Computed values

lithium nickel dioxide (LiNiO2) (C2/m, #12)
functional: r2SCAN+U
net magnetic moment μ: 0.25 μ_B/atom

CuO5Pd4 (Pm, #6)
functional: r²SCAN
largest local moment: 0.54 μ_B
magnetisation μ0M: 0.00 T
Fermi-level spin polarization magnitude: 0.0 %

B2Co5Gd2 (R-3m, #166)
functional: r²SCAN
density: 9.31 g/cc
formation energy with respect to competing phases: 49 meV atom⁻¹
cohesive energy per atom: 5.15 eV per atom
density of states at the Fermi level: 0.62 per eV per atom

CsNaNiP2 (Cmcm)
functional: r²SCAN
net magnetic moment μ: 0.00 μ_B/atom